Nb (#229), substitutional Ag on the Nb site at the 1/2⟨111⟩ edge dislocation, Burgers vector 1/2⟨111⟩, line along ⟨112⟩, glide plane (110), one defect per 8.0 Å of line
functional: PBEsol
distance of the lowest-energy site from the dislocation core centre: 0.8 Å